* Pt1 Rh3 (P6_3/mmc), V_Rh^0, 24 atoms/cell: r2SCAN DOS within ~0.4 eV of E_F 1.700 states/eV per atom
* Ge1 O6 Pb2 Si1 (Fm-3m): vdW-DF3-opt2 transverse elastic wave velocity in the polycrystal 3.545 km s⁻¹, Debye temperature Θ_D from the average sound velocity 527.6 K
* alpha-NdB3O6: r2SCAN largest atomic spin magnetic moment 2.667 μB
* Hf1 Mn2 Nb1 (Fm-3m), (110)-oriented surface, 6.5 Å thin film: r2SCAN (remark: doubtful) work function 4.38 eV
* MgCo2BiO6 (R3): HSE06 DOS within ~0.4 eV of E_F 0.213 states/eV per atom
* Hf1 S3 Se1 Sn1 (P-1), As_S (site 1 of 3), 1 out of 12: MACE-MPA-0+D3(BJ) (machine-learned potential) substitution energy E_sub 1.61 eV
* Au1 Cu2 (P6_3/mmc), V_Cu^0 (6-fold site), Cu-rich case, periodic cell with 36 atoms: r2SCAN+SOC (remark: doubtful: it includes the strain energy of another functional's geometry) defect formation enthalpy ΔH_f 0.38 eV
* LiMgPdSn (F-43m), (110) surface, 6.8 Å film: r2SCAN+rVV10 DOS within ~0.2 eV of E_F 0.383 states/eV per atom
* MoSi2-type Ti2Pd, La_Ti, 1 out of 18: r2SCAN DOS within ~0.4 eV of E_F 0.766 states/eV per atom
* Ba1 P2 Pt2 Y1 (P-3m1), (11-20)-oriented surface, 10.3 Å thin film: r2SCAN DOS within ~0.2 eV of E_F 0.467 states/eV per atom
* Ga1 Hf4 Sb2 Zr2 (Amm2): rSCAN calculated band gap 0.00 eV
* Fe1 Ni6 Pd2 (C2/m), (010)-oriented surface, 7.1 Å thin film: r2SCAN surface energy γ 2.28 J m-2
* VPd2Ag (P4/mmm), (110) surface, 7.8 Å film: PBEsol surface energy γ 1.81 J m-2
* AgBS2 (I-42d): MACE-MPA-0 (machine-learned potential) single-crystal elastic constant C44 15.17 GPa, max. Γ phonon freq. (computed cell) 545.0 1/cm, Poisson's ratio (Hill) 0.386, polycrystalline longitudinal sound velocity 4.891 km s⁻¹, transverse elastic wave velocity in the polycrystal 2.107 km s⁻¹, Debye temperature Θ_D from the average sound velocity 280.2 K
* SrRh2Zn2 (I4/mmm), (100) surface, 4.3 Å film: r2SCAN work function 3.34 eV
* MnCoO4 (C2/m), sheet, 3 layers: HSE06+D3(BJ) (remark: doubtful: this k-mesh is coarse for a metal) conduction band minimum below the vacuum level 6.80 eV
* Al1 In4 P3 Sb2 (I-4m2): HSE06 heat of formation -0.28 eV/atom
* L12 FePd3 (Pm-3m), (311) surface, 5.8 Å film: PBEsol surface energy γ 2.07 J m-2
* H1 S1 Sc1 (P-6m2), (11-20)-oriented surface, 5.2 Å thin film: r2SCAN surface energy γ 1.36 J m-2
* Pb3CdSSe3 (Cm), (010) surface, 4.2 Å film: LDA valence band maximum below the vacuum level 5.03 eV
* O1 P1 Ru1 Y1 (P4/nmm), V_O^0, 32 atoms/cell: N12 DOS within ~0.4 eV of E_F 0.281 states/eV per atom
* Ag2 Au6 Sn1 (Imm2): PBEsol+D3(BJ) (remark: doubtful: it includes the strain energy of another functional's geometry) heat of formation -0.03 eV/atom
* Pt3 Si1 (I4/mcm): MS-B86bl DOS within ~0.4 eV of E_F 0.395 states/eV per atom
* ordered MgAs0.75P1.25 (P1): PBEsol electron effective mass 0.48 mₑ